Within DFT-LDA, trigonal BaIrGeO6 [P312, #149] (remark: not the ground state) is found to have a density of states within about 0.2 eV of the Fermi energy of 0.782 states/eV per atom, a DOS spin polarization near EF of 11.34 % and a maximum spin magnetic moment on a single atom of 0.237 μ_B.

Within GGA-PBEsol, hexagonal CaAg2Ga3 [P6/mmm, #191] is found to have a density of states within about 0.2 eV of the Fermi energy of 0.269 states/eV per atom.

Within GGA-PBEsol, tetragonal ScZrTi2Sb2 [I4mm, #107] is found to have a density of states within about 0.2 eV of the Fermi energy of 0.816 states/eV per atom, a Voigt–Reuss–Hill shear modulus of 56.26 GPa, a VRH-averaged elastic modulus E of 144.8 GPa, an elastic stiffness constant C11 of 153.2 GPa, an elastic stiffness constant C12 of 94.97 GPa and an elastic stiffness constant C13 of 80.70 GPa.

trigonal TaTi2SiC4 [P3m1, #156] was studied in r²SCAN+rVV10, where its density of states within about 0.2 eV of the Fermi energy equals 0.327 states/eV per atom.

MnIrCoGe [F-43m] was studied in HSE06 hybrid DFT, where its density of states within about 0.2 eV of the Fermi energy equals 0.242 states/eV per atom, its DOS spin polarization near EF equals 41.21 %, its Voigt–Reuss–Hill shear modulus equals 75.48 GPa, its VRH-averaged elastic modulus E equals 198.8 GPa, its elastic stiffness constant C11 equals 241.1 GPa and its elastic stiffness constant C12 equals 150.9 GPa.

Within HISS, orthorhombic NbMoB2 [Pmc21, #26] is found to have a density of states within about 0.2 eV of the Fermi energy of 0.313 states/eV per atom.

Within HSE06 hybrid DFT, monoclinic TaVMoP3 [Cm, #8] is found to have a density of states within about 0.2 eV of the Fermi energy of 0.355 states/eV per atom.

orthorhombic Nb3Mo5 [Cmmm, #65] was studied in GAM, where its density of states within about 0.2 eV of the Fermi energy equals 0.529 states/eV per atom.

tetragonal RhPdZnAl [P4mm, #99] (at 3 GPa) was studied in rSCAN, where its density of states within about 0.2 eV of the Fermi energy equals 0.289 states/eV per atom and its Fermi velocity averaged over the Fermi surface equals 6.287 10⁵ m/s.

Within HSE06 hybrid DFT, tetragonal LaYCuZn [P4mm, #99] is found to have a density of states within about 0.2 eV of the Fermi energy of 0.742 states/eV per atom, a Fermi velocity averaged over the Fermi surface of 3.812 10⁵ m/s, a Voigt–Reuss–Hill shear modulus of 27.07 GPa, a VRH-averaged elastic modulus E of 69.75 GPa, an elastic stiffness constant C11 of 85.03 GPa and an elastic stiffness constant C12 of 36.80 GPa.

rhombohedral SrCaAuGa [R3m, #160] was studied in MS-B86bl, where its density of states within about 0.2 eV of the Fermi energy equals 0.694 states/eV per atom and its Fermi velocity averaged over the Fermi surface equals 4.433 10⁵ m/s.

Ti3NbN4 [Pmm2] was studied in AM05, where its density of states within about 0.2 eV of the Fermi energy equals 0.802 states/eV per atom and its maximum spin magnetic moment on a single atom equals 0.033 μ_B.

Within HSE06 hybrid DFT, TiWGe [P4/nmm] is found to have a density of states within about 0.2 eV of the Fermi energy of 0.489 states/eV per atom.

tetragonal Ti2AuH2 [I4/mmm, #139] was studied in HSE06 hybrid DFT, where its density of states within about 0.2 eV of the Fermi energy equals 0.522 states/eV per atom.

Within r²SCAN+SOC, orthorhombic Cu2Ti [Cmcm, #63] is found to have a density of states within about 0.2 eV of the Fermi energy of 0.511 states/eV per atom.

Within HSE06 hybrid DFT, MgLaNi2Zn2 [P-3m1] is found to have a density of states within about 0.2 eV of the Fermi energy of 0.330 states/eV per atom.

Within r2SCAN meta-GGA, cubic SrYAl4 [F-43m, #216] (-1% biaxial strain in the (110) plane) is found to have a density of states within about 0.2 eV of the Fermi energy of 0.538 states/eV per atom, an E_strain of 1.968 meV per atom and a mean biaxial stress (tension positive) of -1.537 GPa.

trigonal TaNbV2C2 [P3m1, #156] was studied in r²SCAN-L, where its density of states within about 0.2 eV of the Fermi energy equals 0.402 states/eV per atom.

InGa2B2Bi5 [R3m] was studied in WC, where its density of states within about 0.2 eV of the Fermi energy equals 0.183 states/eV per atom.

Within optB88-vdW, TaTiMoRh [P4mm] is found to have a density of states within about 0.2 eV of the Fermi energy of 0.543 states/eV per atom and a Fermi velocity averaged over the Fermi surface of 2.997 10⁵ m/s.

Within r²SCAN+rVV10, monoclinic WPt2Se4Te2 [C2/m, #12] is found to have a density of states within about 0.2 eV of the Fermi energy of 0.741 states/eV per atom, a Voigt–Reuss–Hill shear modulus of 20.41 GPa, a VRH-averaged elastic modulus E of 53.21 GPa and a Voigt-Reuss-Hill Poisson ratio ν_VRH of 0.303.

HfPtAl [P63/mmc] (on the lattice of TiPtAl) was studied in r2SCAN meta-GGA, where its density of states within about 0.2 eV of the Fermi energy equals 0.447 states/eV per atom.

Within SOGGA, tetragonal ZrHfGa6 [P4/mmm, #123] (remark: doubtful) is found to have a density of states within about 0.2 eV of the Fermi energy of 0.459 states/eV per atom.

Within rev-vdW-DF2, YNiB2 [Amm2] (at 4 GPa) is found to have a density of states within about 0.2 eV of the Fermi energy of 0.668 states/eV per atom and a Fermi velocity averaged over the Fermi surface of 2.618 10⁵ m/s.

Within GGA-PBEsol, tetragonal Zr2O [P42/mnm, #136] is found to have a density of states within about 0.2 eV of the Fermi energy of 0.519 states/eV per atom, a direction-averaged Drude plasma frequency of 4.023 eV, a Drude ħω_p (ab-plane component) of 4.001 eV, a Drude plasma energy ħω_p along the c axis of 4.068 eV, an orientationally averaged ρλ figure of merit of 13.77 10⁻¹⁶ Ω m² and an ab-plane ρ × λ of 14.02 10⁻¹⁶ Ω m².

Within HSE06 hybrid DFT, orthorhombic Sr2IrGe [Amm2, #38] is found to have a density of states within about 0.2 eV of the Fermi energy of 0.439 states/eV per atom and a Fermi velocity averaged over the Fermi surface of 4.533 10⁵ m/s.

cubic La2GaGe [Fm-3m, #225] was studied in MS2, where its density of states within about 0.2 eV of the Fermi energy equals 0.739 states/eV per atom and its Fermi velocity averaged over the Fermi surface equals 4.274 10⁵ m/s.

Within vdW-DF, V5Cu [Cmmm] is found to have a density of states within about 0.2 eV of the Fermi energy of 1.284 states/eV per atom.

Within GGA-PBEsol, FePt [P4/nmm] is found to have a density of states within about 0.2 eV of the Fermi energy of 0.803 states/eV per atom, a Fermi velocity averaged over the Fermi surface of 3.804 10⁵ m/s, a DOS spin polarization near EF of -30.43 % and a maximum spin magnetic moment on a single atom of 2.827 μ_B. As measured, FePt (chemically ordered) has an ordered moment of 2.8 μB (for Fe, neutron diffraction).

B2 AlPt was studied in DFT-LDA, where its density of states within about 0.2 eV of the Fermi energy equals 0.332 states/eV per atom.

Within r²SCAN+rVV10, TaVCSe2 [P3m1] (on the lattice of TaNbCSe2) is found to have a density of states within about 0.2 eV of the Fermi energy of 0.278 states/eV per atom.

orthorhombic VPd [Pmma, #51] was studied in mBEEF, where its density of states within about 0.2 eV of the Fermi energy equals 1.205 states/eV per atom and its Fermi velocity averaged over the Fermi surface equals 2.884 10⁵ m/s.